Computed values

bare NiSi(010), in the setting Pnma, whose b is the shortest axis, surface Ni atom (bonded to 5 Si, and to 2 Si of the adsorbate; 0.3 Å above the adsorbate-free surface's top heavy atom) beside intact adsorbed Si2H6, coverage 0.89 per nm² / r2SCAN ΔSCF on r2SCAN+rVV10 geometries (remark: its lab check passed, but had no case like this; the thin slab distorts; the surface is metastable, as it has a lower form; its calibration, in a metal, may not carry over; at best metastable, as a reacted form is lower) / Ni 2p3/2 core-level binding energy relative to E_F (calibrated against one experimental peak) 853.49 eV
α-quartz SiO2(0001) with 9.7 F per nm², etch step (*O)2SiF2 + HF(g) + HF(g) → (*O)SiF3 + *OH + HF(g) (HF breaking the Si-O back bond, with a second HF as the proton's relay), 1.44 nm² cell / transition-state theory on rev-vdW-DF2//r2SCAN+rVV10 (remark: r2SCAN+rVV10 missed its lab check on barriers) / common logarithm of the rate coefficient in s⁻¹ for crossing the barrier from the adsorbed state at 25 °C -3.0 / common logarithm of the rate coefficient in s⁻¹ for crossing the barrier from the adsorbed state at 250 °C 2.5 / common logarithm of the rate coefficient in s⁻¹ for crossing the barrier from the adsorbed state at 600 °C 5.4
H loss from cyclo[C(CC)CHCHCHCHCH]* to the surface, giving cyclo[C(CC)CCHCHCHCH]* + H*, on Mo(111) / harmonic transition-state theory on RPBE//rev-vdW-DF2 / log10 of the forward rate constant in s⁻¹ at 200 °C 7.3 / log10 of the forward rate constant in s⁻¹ at 300 °C 8.4 / log10 of the forward rate constant in s⁻¹ at 400 °C 9.1
Ga in place of one Ir atom 3.8 Å below the Ir(100) surface / RPBE on rescaled rev-vdW-DF2 geometries (remark: the same calculation in rev-vdW-DF2 missed its lab check on pure metals; the real surface reconstructs, unlike this one) / substitutional impurity formation energy (μ_Ga set by gaseous GaH3 minus 3/2 H2, μ_Ir by bulk solid Ir) -1.39 eV
tetragonal P42/nmc HfO2 with Sn substituting 37.5% of the cations, zero pressure, one Hf20Sn12O64 SQS / DFT-LDA (remark: the same calculation in r2SCAN+rVV10 missed its lab check; the monoclinic phase is strongly distorted; the tetragonal cell is distorted, and is tetragonal only on average) / total energy difference with respect to the monoclinic polymorph 52.6 meV per formula unit
sapphire (alumina), O_i-O_i pair, defect charge -1, electron spin 1/2, point symmetry ~C1 / PBEsol on HSE06 geometries (remark: this charge is never the stable one) / total aluminum spin population 0.00 electrons / total oxygen spin population 1.00 electrons
diamond cubic silicon (Fd-3m, cubic), B_Si-V_Si pair, μ_tot(q = +1) = 0 μB, μ_tot(q = 0) = 1 μB / HISS (remark: this method missed its lab check) / trap level E_t − E_v (+/0) 0.37 eV / trap depth E_c − E_t (+/0) 1.05 eV
monoclinic Hf0.5Zr0.5O2 (P21/c) with 3.12% of its metal sites occupied by Si and 3.12% of its O sites empty, the vacancies being uncompensated, zero pressure, one Zr16Hf15SiO62 SQS / r2SCAN+rVV10 (remark: not checked against measurements) / polycrystalline bulk modulus in the Hill approximation 161 GPa / isotropic aggregate shear modulus, (G_V + G_R)/2 87 GPa
pseudomorphic Mo overlayer on Ta(100) / r2SCAN+rVV10 (remark: this method missed its lab check on wetting) / per-atom energy of deposited monolayer 1 relative to the unstrained bulk metal (negative if the film wets the substrate) 0.18 eV / formation energy per atom of monolayer 2 relative to the unstrained bulk metal 0.10 eV / formation energy per atom of monolayer 3 relative to the unstrained bulk metal 0.21 eV / change in surface free energy from the first ML at 0 K, with the metal chemical potential set to the bulk metal 0.27 J/m² / E_b(1 ML) = (E_slab + N E_atom − E_ML/slab)/N 5.81 eV / energy per film atom to move the first monolayer from on top of the substrate to just below its top layer -0.47 eV
C14 zirconium dialuminide (P6_3/mmc, hexagonal) / rev-vdW-DF2 / nearest-neighbor Al-Al distance 2.572 Å / d_min(Al-Zr) 3.097 Å / nearest-neighbor Zr-Zr distance 3.242 Å
dissociation of adsorbed Ti(NH3)I3 into adsorbed Ti(NH2)I3 and H on the N/Ti-terminated TiN(100) surface / harmonic transition-state theory on r2SCAN+rVV10//rev-vdW-DF2 (remark: the same calculation in rev-vdW-DF2 missed its lab check on barriers) / log10 of the forward rate constant in s⁻¹ at 200 °C 8.1 / log10 of the forward rate constant in s⁻¹ at 300 °C 8.8 / log10 of the forward rate constant in s⁻¹ at 400 °C 9.3 / base-10 logarithm of the per-site reverse rate constant in s⁻¹ at 300 °C and unit coverages 2.8
AlN(0001) with θ(NH2) = 0.75 and θ(NH3) = 0.25 per top-layer Al atom, Mo(C6H6)2 adsorbed, cell footprint 1.00 nm² / transition-state theory on rev-vdW-DF2//r2SCAN+rVV10 (remark: not checked against measurements; a structure isn't fully relaxed; the polar slab has an unscreened field) / Arrhenius E_des for intact molecular desorption at 250 °C 0.41 eV / 150 °C rate constant for desorption as the intact molecule, as log10(k/s⁻¹) 11.2 / 250 °C rate constant for desorption as the intact molecule, as log10(k/s⁻¹) 12.1 / 350 °C rate constant for desorption as the intact molecule, as log10(k/s⁻¹) 12.8
B2 nickel monoaluminide, Ga_Ni / RPBE (remark: not checked against measurements) / elastic dipole P, with P_ij = P δ_ij (positive for expansion of the host) 6.7 eV
the gas-phase dissociation MoO2S⁻ → MoO2 + S⁻ / ωB97M-V//ωB97X-D3(BJ) (remark: not checked against measurements; unsure, as CCSD(T) disagrees) / energy of dissociation at 0 K 5.42 eV
aqueous conversion of [MnCl2(H2O)4] (octahedral, sextet) to [MnCl2(H2O)2] (tetrahedral, sextet), atom balance closed with H2O(liq) / ωB97M-V/SMD//B3LYP-D4 with no outer waters (remark: not checked against measurements) / standard Gibbs energy change at 25 °C 5.5 kJ mol⁻¹
substitutional defect Se_Mo in an unsupported 2H-MoSe2 sheet one monolayer thick / hybrid DFT (HSE06) (remark: not checked against measurements) / formation energy when neutral (from solid Se and bcc Mo) 5.83 eV / formation energy of the neutral defect under Mo-rich conditions 6.98 eV / formation energy of the neutral defect under Se-rich conditions 3.52 eV